Y3Fe2Al3O12 garnet, at 300 K
functional: r²SCAN+U
lattice thermal conductivity including grain-boundary scattering (100 nm grains): 3.8 W/(m K)
C_V: 2.66 MJ/(m³ K)
specific-heat-weighted anharmonic phonon linewidth in percent of frequency: 1.6
cubic anharmonicity of the forces at classical thermal amplitudes as a percentage of the harmonic term: 14

SrSO4 in P2_1/c, at 600 K
functional: r²SCAN
lattice thermal conductivity including grain-boundary scattering (100 nm grains): 1.2 W/(m K)
lattice heat diffusivity: 0.46 mm²/s
specific-heat-weighted anharmonic phonon linewidth in percent of frequency: 4.5

carbon nitride imide (C2HN3), at 300 K
functional: r²SCAN
lattice thermal conductivity including grain-boundary scattering (100 nm grains): 56 W/(m K)
specific-heat-weighted anharmonic phonon linewidth in percent of frequency: 0.34

SiH in P-3m1, at 300 K
functional: r²SCAN+rVV10
lattice thermal conductivity including grain-boundary scattering (100 nm grains): 8.8 W/(m K)
specific-heat-weighted anharmonic phonon linewidth in percent of frequency: 0.96

NaZnHSe in R-3m, at 300 K
functional: r²SCAN
lattice thermal conductivity including grain-boundary scattering (100 nm grains): 1.7 W/(m K)
specific-heat-weighted anharmonic phonon linewidth in percent of frequency: 3.6

AgCO3 in C2/c, at 300 K
functional: r²SCAN
lattice thermal conductivity including grain-boundary scattering (100 nm grains): 3.2 W/(m K)
lattice heat diffusivity: 1.7 mm²/s
specific-heat-weighted anharmonic phonon linewidth in percent of frequency: 2.9

Sc2(SeO3)2(SeO4) in P2_1/c, at 300 K
functional: r²SCAN
lattice thermal conductivity including grain-boundary scattering (100 nm grains): 0.99 W/(m K)
specific-heat-weighted anharmonic phonon linewidth in percent of frequency: 4.5

Sr4Zn6F19 in I23, at 300 K
functional: r²SCAN
remark: metallic, and in good metals electrons carry most of the heat; the lattice part leaves out scattering by electrons, so may be too high
lattice thermal conductivity including grain-boundary scattering (100 nm grains): 1.3 W/(m K)
C_V: 2.87 MJ/(m³ K)
specific-heat-weighted anharmonic phonon linewidth in percent of frequency: 7.5
cubic anharmonicity of the forces at classical thermal amplitudes as a percentage of the harmonic term: 29